Calculated properties

At the ωB97X-D3(BJ) level, gaseous Al(EtCp)Me2 (name: (ethylcyclopentadienyl)dimethylaluminium) shows a shortest centre–ligand Al–C bond distance of 1.970 angstrom, a longest center-to-ligand Al–C distance of 2.318 angstrom, a carbon–aluminum–carbon angle of 111 °, a smallest C-Al-EtCp angle of 124 degrees and a largest C-Al-EtCp angle of 125 degrees.